DFT results

At the DFT (LDA) level, Ge4N4OS in Cm (-2% uniaxial strain along [010]) shows a first-shell O bond distance (max.) of 1.751 Å and an average lateral strain of 0.395 %.

At the PBE+D3(BJ) level, SnO in Cmc2$_{1}$ (at 3 GPa) shows a first-shell O bond distance (max.) of 2.410 Å and a relative change in volume ΔV/V$_{0}$ of -8.073 %.

At the DFT (PBEsol) level, BaSrZrTiO$_{6}$ in Pmm2 (-1.6% uniaxial strain along [001]) shows a first-shell O bond distance (max.) of 2.069 Å and an average lateral strain of 0.436 %.

According to DFT (PBE), WO$_{3}$ in Pbca (+2% uniaxial strain along [001]) has a first-shell O bond distance (max.) of 1.919 Å.

At the DFT (PBEsol) level, HfZr2O6 in C2 (+1.2% uniaxial strain along [100]) shows a first-shell O bond distance (max.) of 1.959 Å and an average lateral strain of -0.417 %.

According to DFT (PBE), TiO$_{2}$-II has a first-shell O bond distance (max.) of 2.125 Å.

At the DFT (PBE) level, Ba$_{3}$HfZr$_{2}$O$_{9}$ in Cmmm (+1% biaxial strain in the (001) plane) shows a first-shell O bond distance (max.) of 2.144 Å and a lattice strain Δd/d$_{0}$ of the (001) planes of -0.521 %.

According to DFT (PBEsol), Si$_{2}$COS in Cc (-2.4% uniaxial strain along [010]) has a first-shell O bond distance (max.) of 1.664 Å and an average lateral strain of 0.232 %.

At the DFT (PBEsol) level, OsSnO in Pmn21 shows a first-shell O bond distance (max.) of 2.221 Å.

At the DFT (PBEsol) level, In$_{2}$PO$_{5}$ in P$\bar{1}$ (-1% biaxial strain in the (001) plane) shows a first-shell O bond distance (max.) of 2.253 Å and a lattice strain Δd/d$_{0}$ of the (001) planes of 0.767 %.

According to DFT (r2SCAN), Hf$_{2}$TiGeO$_{8}$ in Cm (-0.5% biaxial strain in the (001) plane) has a first-shell O bond distance (max.) of 2.296 Å and a lattice strain Δd/d$_{0}$ of the (001) planes of 0.402 %.

According to PBE+D3(BJ), HfZrSi$_{2}$O$_{8}$ in Amm2 has a first-shell O bond distance (max.) of 2.565 Å.

At the DFT (PBE) level, P$_{2}$TeO$_{8}$ in Pnnm (+3% biaxial strain in the (001) plane) shows a first-shell O bond distance (max.) of 1.617 Å and a lattice strain Δd/d$_{0}$ of the (001) planes of -1.150 %.

According to DFT (PBEsol), CdZn$_{6}$O$_{7}$ in Imm2 (+0.8% biaxial strain in the (010) plane) has a first-shell O bond distance (max.) of 2.189 Å and a lattice strain Δd/d$_{0}$ of the (010) planes of -0.816 %.

At the DFT (PBEsol) level, SnSi$_{2}$O$_{6}$ in C2 (+1.5% biaxial strain in the (001) plane) shows a first-shell O bond distance (max.) of 1.647 Å and a lattice strain Δd/d$_{0}$ of the (001) planes of -0.595 %.

At the DFT (PBEsol) level, ordered Ge$_{0.25}$Si$_{0.75}$O$_{2}$ in C2/m (+1% biaxial strain in the (100) plane) shows a first-shell O bond distance (max.) of 1.901 Å and a lattice strain Δd/d$_{0}$ of the (100) planes of -0.942 %.

At the DFT (PBEsol) level, LiMnO2 in Fddd (-2.25% biaxial strain in the (001) plane) shows a first-shell O bond distance (max.) of 2.377 Å and a lattice strain Δd/d$_{0}$ of the (001) planes of 3.202 %.

At the DFT (r2SCAN) level, ZnI$_{2}$O$_{6}$ in P2$_{1}$ (-1.5% biaxial strain in the (001) plane) shows a first-shell O bond distance (max.) of 2.112 Å and a lattice strain Δd/d$_{0}$ of the (001) planes of 1.137 %.

At the DFT (PBEsol) level, SiO2 in Ima2 (-2% uniaxial strain along [100]) shows a first-shell O bond distance (max.) of 1.623 Å.

At the DFT (PBEsol) level, ordered Ga$_{1.5}$Al$_{0.5}$O$_{3}$ in Cm (-0.5% biaxial strain in the (010) plane) shows a first-shell O bond distance (max.) of 2.066 Å and a lattice strain Δd/d$_{0}$ of the (010) planes of 0.280 %.

According to DFT (PBE), Sr$_{2}$ZrHfO$_{6}$ in Amm2 (at 4 GPa) has a first-shell O bond distance (max.) of 2.092 Å and a relative change in volume ΔV/V$_{0}$ of -2.526 %.

According to DFT (PBE), Ba$_{3}$Ti$_{3}$O$_{8}$ in C2/m (+2% uniaxial strain along [100]) has a first-shell O bond distance (max.) of 2.085 Å and an average lateral strain of -0.422 %.

At the DFT (PBEsol) level, Li4MoCrO8 in Amm2 (-0.8% uniaxial strain along [010]) shows a first-shell O bond distance (max.) of 2.023 Å and an average lateral strain of 0.158 %.

According to DFT (PBEsol), SrPbHf$_{2}$O$_{6}$ in Amm2 (-2.4% uniaxial strain along [010]) has a first-shell O bond distance (max.) of 2.160 Å and an average lateral strain of 0.513 %.

At the DFT (PBEsol) level, Na6SnWO8 in P2 (+1.2% biaxial strain in the (001) plane) shows a first-shell O bond distance (max.) of 2.409 Å and a lattice strain Δd/d$_{0}$ of the (001) planes of -0.392 %.

According to DFT (PBEsol), Ce$_{3}$ZrO$_{8}$ in C2/c (+3.6% biaxial strain in the (010) plane) has a first-shell O bond distance (max.) of 2.841 Å and a lattice strain Δd/d$_{0}$ of the (010) planes of -1.652 %.

According to DFT (r2SCAN), Ba$_{3}$HfTi$_{2}$O$_{9}$ in Pmm2 (+1.6% uniaxial strain along [010]) has a first-shell O bond distance (max.) of 2.140 Å and an average lateral strain of -0.441 %.

According to DFT (LDA), BaPbZr$_{2}$O$_{6}$ in Pmm2 (+3% biaxial strain in the (001) plane) has a first-shell O bond distance (max.) of 2.146 Å and a lattice strain Δd/d$_{0}$ of the (001) planes of -1.824 %.

At the DFT (PBEsol) level, Li$_{2}$TaNbO$_{6}$ in C2 (+2% uniaxial strain along [001]) shows a first-shell O bond distance (max.) of 2.119 Å and an average lateral strain of 0.050 %.

At the DFT (PBEsol) level, ScPb$_{2}$NbO$_{6}$ in Pmm2 (-2% biaxial strain in the (010) plane) shows a first-shell O bond distance (max.) of 2.171 Å and a lattice strain Δd/d$_{0}$ of the (010) planes of 1.407 %.

At the DFT (LDA) level, beta-TaNO (+1.5% uniaxial strain along [100]) shows a first-shell O bond distance (max.) of 2.128 Å and an average lateral strain of -0.394 %.

According to DFT (PBE), Ta$_{2}$O$_{5}$ in C2/m (+2% biaxial strain in the (100) plane) has a first-shell O bond distance (max.) of 2.074 Å and a lattice strain Δd/d$_{0}$ of the (100) planes of -1.138 %.